Calculated properties

HSE gives a fluorine interstitial defect adjacent to a tin substitutional in c-silicon (charge 0, spin 1/2, about Cs symmetry, nucleus: Si with 3 Si at 2.33 to 2.34 Å and 1 Sn at 2.51 Å, 2.51 Å from the atom with the most spin, mean of 2 alike) (remark: this charge is never the stable one; probably depends on the cell's size; the isotropic part lacks core polarization) a Si-29 contact hyperfine constant of -38.6 MHz and a ²⁹Si dipolar hyperfine coupling T (A∥ = a_iso + 2T) of -2.85 MHz.

HSE predicts that a nitrogen interstitial in beta-silicon nitride (charge +2, spin 1/2, about Cs symmetry, nucleus: Si with 4 N at 1.67 to 1.94 Å, 2.68 Å from the atom with the most spin) (remark: the isotropic part lacks core polarization) has a Si-29 contact hyperfine constant of -37.4 MHz and a ²⁹Si dipolar hyperfine coupling T (A∥ = a_iso + 2T) of -7.29 MHz.

HSE gives a carbon dopant on a silicon site adjacent to a carbon dopant on a silicon site in quartz (silica) (#154) (charge +1, spin 1/2, about C1 symmetry, nucleus: Si with 4 O at 1.60 to 1.66 Å, 1.66 Å from the atom with the most spin) (remark: the isotropic part lacks core polarization) a Si-29 contact hyperfine constant of 40.4 MHz and a ²⁹Si dipolar hyperfine coupling T (A∥ = a_iso + 2T) of -0.82 MHz.

PBEsol on HSE06 geometries gives F on C's site next to interstitial N in 4H-SiC (P63mc) (4H polytype, charge +1, spin 1/2, on the hexagonal site of C, about Cs symmetry, nucleus: Si with 4 C at 1.88 Å, 4.26 Å from the atom with the most spin) (remark: a lower, rearranged state exists; the isotropic part lacks core polarization) a Si-29 contact hyperfine constant of -11.0 MHz and a ²⁹Si dipolar hyperfine coupling T (A∥ = a_iso + 2T) of -4.12 MHz.